Randomly distributed Al_Co substitutional defects in cobalt aluminide (Pm-3m) (12% Co-site defects, equivalent to 6.1 in every 100 lattice sites, spins initialized ferromagnetically) was studied in r2SCAN on PBEsol geometries (remark: this functional tends to overestimate metals' moments), where its average local moment magnitude equals 0.23 μB and its largest absolute magnetic moment on any atom equals 0.82 μB.
Within optB88-vdW//rev-vdW-DF2, the reaction 1/4 ZrSi2(s) + SiH3Cl(g) → 3/2 Si(s) + 1/4 ZrCl4(g) + 3/2 H2(g) (remark: this method missed its lab check, putting depositions too far uphill) is found to have an electronic reaction energy ΔEr of -0.42 eV, a reaction free energy at 200 °C with each gas at 1 bar of -0.78 eV, a reaction free energy at 300 °C with each gas at 1 bar of -0.84 eV and a reaction free energy at 400 °C with each gas at 1 bar of -0.91 eV.
Within CCSD(T)//ωB97X-D3(BJ), the gas-phase dissociation P(SiMe3)Cl2 → PCl2 + SiMe3 (remark: not checked against measurements) is found to have a BDE at 0 K of 2.93 eV.
Within PBEsol on HSE06 geometries, Os_Zr in monoclinic zirconia (P2_1/c) (q = +2, S = 1, approximate C1 symmetry) is found to have a summed spin population Σρ(O) of 0.77 electrons, a summed spin population Σρ(Os) of 1.18 electrons and a summed spin population Σρ(Zr) of 0.05 electrons.
Within r2SCAN, an In atom (bonded to 6 O; 3.48 Å from the defect) at an O vacancy (charge +2; the missing O was bonded to 2 In and 1 Ga; nearest metals In at 2.0 Å, In at 2.3 Å, Ga at 2.5 Å, In at 3.1 Å and In at 3.4 Å) in amorphous oxide with a metal composition of In:Ga:Zn = 2:1:1 (remark: not checked against measurements; a learned potential made the glass; includes a lasting rearrangement of the glass; without the cell's charged background, about 0.2 eV higher per unit of positive charge; with the core hole its sign may differ) is found to have an initial-state indium 1s core-electron binding energy minus its mean value in the film without defects of 0.39 eV and an initial-state In 1s core-level binding energy shift relative to the same atom in the defect-free structure of 0.15 eV.
the reaction Si(OH)2(CH3)(OSiH3) + H2O2 → Si(OH)2(OCH3)(OSiH3) + H2O in aqueous solution (1 M undissociated species in pure water, implicit solvent only) was studied in DLPNO-CCSD(T)/CBS//B3LYP-D4 plus ωB97M-V/SMD solvation (remark: checked against only a few measurements), where its ΔG_rxn at 25 °C equals -336.6 kJ mol⁻¹.
the gas-phase oxidative addition of CH3OH to Ir(CH2CHCH2)(CO)2 to form IrH(CH2CHCH2)(CH3O)(CO)2 was studied in transition-state theory with Eckart tunneling on r2SCAN-D4//ωB97X-D3(BJ) (remark: the same calculation in ωB97M-V missed its lab check on rates; may be far slower at low pressure), where its log₁₀ of the second-order rate constant (cm³ molecule⁻¹ s⁻¹) in the infinite-pressure limit at 100 °C equals -30.0, its log₁₀ of the second-order rate constant (cm³ molecule⁻¹ s⁻¹) in the infinite-pressure limit at 200 °C equals -26.9, its log₁₀ of the second-order rate constant (cm³ molecule⁻¹ s⁻¹) in the infinite-pressure limit at 300 °C equals -24.7 and its log₁₀ of the second-order rate constant (cm³ molecule⁻¹ s⁻¹) in the infinite-pressure limit at 400 °C equals -23.2.
Within PBEsol, an individual palladium atom on a bare (0001)-oriented alpha-Al2O3 substrate (remark: the same calculation in r2SCAN+rVV10 missed its lab check on metal adatoms) is found to have an E_ads (vs. isolated atom, negative = bound) of -1.703 eV.
A nearest-neighbor F_O–Zr_La pair in hexagonal lanthanum oxide (P-3m1) (charge -1, spin 1/2, on the O site with 6 La at a mean 2.73 Å, about C1 symmetry, nucleus: La with 7 O at 2.40 to 3.01 Å, 3.74 Å from the atom with the most spin) was studied in DD-PBE0 on HSE06 geometries (remark: the cell is far too small for this state; the isotropic part lacks core polarization), where its isotropic HFCC for lanthanum-139 equals 16.0 MHz and its anisotropic HF constant b of ¹³⁹La (defined by A∥ = a + 2b) equals 8.84 MHz.
A nearest-neighbor Ti_In–Zn_In pair in cubic indium oxide (lowest-energy structure taken separately for each charge) was studied in DD-r2SCAN (remark: not checked against measurements), where its relaxation volume ΔV_rel of the 0 charge state equals -9.9 Å³, its lowest (most negative or least positive) strain derivative of the formation energy among defect orientations, (001) biaxial tension, q = 0 equals 100 meV/%, its (dE_f/dε_∥)_max over orientations, (001) biaxial strain, tension positive, q = 0 equals 124 meV/%, its lowest slope of formation energy vs. tensile strain among defect orientations, uniaxial stress along [110], charge 0 equals 16 meV/% and its rate of change of the formation energy with uniaxial-stress tensile strain along [110], q = 0, highest value over orientations equals 70 meV/%.
Within r2SCAN with HSE06 band edges, Au_Ba in rhombohedral barium titanate (remark: such peaks were too low in GaN; this method missed its lab check on levels) is found to have an emission peak energy for radiative hole capture in charge state 0 of 1.02 eV.
the gas-phase oxidative addition CoCp(CO) + GeH4 → CoH(GeH3)Cp(CO) was studied in ωB97X-D3(BJ), where its Hirshfeld charge of Co in the first reactant equals 0.15 e, its length of the reacting Ge–H bond in the second reactant equals 1.53 Å, its second-reactant Mayer bond order for the Ge–H bond that undergoes reaction equals 0.96 and its Ge Hirshfeld charge (reactant 2) equals 0.24 e.